First-principles data

At the MGGAC level, a neutral Li interstitial defect (Li_i) in rubidium chlorochromate (space group P2_1/c) (24-atom supercell) shows a net spin magnetic moment per cell of 1 μB and a maximum local spin moment of 0.568 μB.